When cubic perovskite rubidium magnesium chloride (under biaxial strain of +0.5% in the (110) plane) is calculated with DFT (PBEsol), the strain energy is 0.184 meV/atom and the average of the two in-plane principal stresses (tension taken as positive) is 0.341 GPa. We ran r2SCAN+SOC on ordered AlAs0.4Sb0.6 (space group R3m, #160) and found that its volume is 26.8 Å³/atom. We ran DFT (PBEsol) on InAlB2P4 (space group Pmm2, #25) (P = 10 GPa) (remark: without LO-TO splitting) and found that its highest phonon wavenumber at q = 0 (without LO–TO splitting) is 693 1/cm. We ran PBEsol+DMFT on HfCrSi2C4 (space group P3m1) (on the lattice of HfTaSi2C4) and found that its maximum PM-phase persistent d-shell moment is 1.788 μ_B and its largest instantaneous d-electron local moment is 2.445 μ_B. When Sc3Se2S (space group Immm, #71) ([001] axis strained uniaxially by +1%) is calculated with hybrid DFT (HSE06), the volume is 19.4 Å³/atom. We ran DFT (PBEsol) on MgCd3Ge2O8 (space group R-3m, #166) and found that its direction-averaged hole mass mh (harmonic mean) is 1.158 mₑ, its GH is 55.99 GPa, its E_Hill is 150.1 GPa, its c11 is 222.1 GPa and its c12 is 113.6 GPa. When Hf3ZrN2S2 (space group P3m1, #156) is calculated with WC, the density of electronic states g(E) within roughly 0.2 eV on either side of the Fermi level is 0.398 states/eV per atom. When ordered GdAs0.2Sb0.8 (space group I4/mmm, #139) is calculated with DFT (PBEsol) (remark: without LO-TO splitting), the highest phonon wavenumber at q = 0 (without LO–TO splitting) is 175 1/cm.